DFT results

Calculations on Mg2Rb2H4ClF (I4/mmm) with HSE06 yield a theoretical minimum direct energy gap of 3.093 eV.